{"formula": "(Mg, Ti)-codoped w-AlN with Mg on 16.7% and Ti on 16.7% of cation sites", "case": "zero pressure, one Al32Mg8Ti8N48 SQS", "xc": "HSE06 hybrid DFT", "remark": "the same calculation in r2SCAN+rVV10 missed its lab check", "k_t² [%]": 11.5}
{"formula": "silver", "sg": "Fm-3m", "case": "Ru(Ag) defect", "xc": "DFT (PBEsol)", "remark": "this method missed its lab check", "trace of the relaxation volume tensor [Å^3]": -3.6, "dE_f/dε for biaxial strain in the (111) plane, tension positive [meV/%]": 30, "strain derivative of the defect formation energy under uniaxial tension along [100] [meV/%]": 4}
{"formula": "gas-phase silylation Ir(MeCp)(cod) + SiH4 → Ir(SiH3)(cod) + MeCpH", "case": "MeCpH: 1-methylcyclopentadiene, cod: 1,5-cyclooctadiene", "xc": "ωB97M-V//ωB97X-D3(BJ)", "Eckart transmission coefficient for the highest-energy transition state at 100 °C": 1, "Eckart transmission coefficient for the highest-energy transition state at 200 °C": 1, "Eckart transmission coefficient for the highest-energy transition state at 300 °C": 1, "Eckart transmission coefficient for the highest-energy transition state at 400 °C": 1}
{"formula": "zinc-blende boron nitride", "case": "Si(i) defect, N_defect = 1E+20 cm-3, zero defect charge", "xc": "r2SCAN + T-matrix and Boltzmann transport", "remark": "this method missed its lab check", "phonon thermal conductivity at 300 K including only the defect's force-constant perturbation and not its mass [W/m-K]": 257}